Simulation summary

## NiPt (Amm2), +1% uniaxial strain parallel to [001]
r²SCAN results
net magnetic moment μ: 0.6 μ_B/atom
measured: unstrained NiPt (disordered, Fm-3m): saturation moment per atom = 0.25 μB (disordered, vibrating sample magnetometer)

## ordered MnSe0.5Te0.5 (Pmmn), +3% (001) biaxial strain
GGA-PBEsol results
remark: not the ground state
net magnetic moment μ: 2.2 μ_B/atom